At the DD-PBE0 on HSE06 geometries level, the (B(Si)–V(O)) defect complex in zircon-type HfSiO4 (charge +2, spin 1/2, about Cs symmetry, nucleus: B with 3 O at 1.34 to 1.41 Å, part of the defect, 1.41 Å from the atom with the most spin) shows an isotropic ¹¹B hyperfine coupling a of -27.7 MHz, an axial ¹¹B hyperfine coupling b (A∥ = a + 2b) of 4.69 MHz, a quadrupole coupling eQVzz/h of ¹¹B of 3.19 MHz and a net spin on the atom (in its Voronoi cell) of -0.018 electrons.
According to HSE06, the (Be(B)–V(N)) defect complex in zinc-blende BN (charge +1, spin 1/2, about C3v symmetry, nucleus: B with 4 N at 1.55 to 1.60 Å, 2.4 Å from the atom with the most spin, mean of 6 alike) (remark: in a test radical the isotropic part was over 25% off the all-electron value) has an isotropic ¹¹B hyperfine coupling a of 4.98 MHz and an axial ¹¹B hyperfine coupling b (A∥ = a + 2b) of 0.87 MHz.